Calculated properties

Calculations on a 4-atom Mg cluster on α-cristobalite SiO2(101) with 4.9 single silanols per nm² (lowest heaped or upright form) with r2SCAN+rVV10 yield a smallest Mg-Mg separation within the cluster of 2.92 Å, a distance to the nearest surface O atom of 2.16 Å, a net atomic charge summed over the cluster, Bader method of 0.38 e, a cluster net spin magnetic moment from Hirshfeld analysis of 0.0 μB and an E_adh, frozen free-cluster reference (positive = bound) of 1.01 eV.